{"formula": "RbSbSe2", "sg": "P21/c", "xc": "r2SCAN+rVV10", "mass fraction released as Se in the first step [%]": 21.6}
{"formula": "BaMg3Se4", "sg": "P-3m1", "xc": "r²SCAN", "mass fraction released as Se in the first step [%]": 37.5}
{"formula": "ordered BaHfSe2.5S0.5", "sg": "P21/m", "xc": "r2SCAN+rVV10", "mass fraction released as Se in the first step [%]": 2.5}
{"formula": "Ba2ZrSe4 (barium zirconium selenide)", "sg": "I4/mmm", "xc": "r2SCAN+rVV10", "mass fraction released as Se in the first step [%]": 5.8}
{"formula": "InAlSe3", "sg": "R3m", "xc": "r2SCAN+rVV10", "mass fraction released as Se in the first step [%]": 10.4}
{"formula": "TlSe-type In0.5Ga0.5Se", "xc": "r2SCAN+rVV10", "mass fraction released as Se in the first step [%]": 23.1}
{"formula": "Ba2LaInSe5 (barium lanthanum indium selenide)", "sg": "Cmc21", "xc": "r2SCAN+rVV10", "mass fraction released as Se in the first step [%]": 5.1}
{"formula": "Tl2Zn3Se4 (thallium zinc selenide)", "sg": "Ibam", "xc": "r²SCAN", "mass fraction released as Se in the first step [%]": 8.6}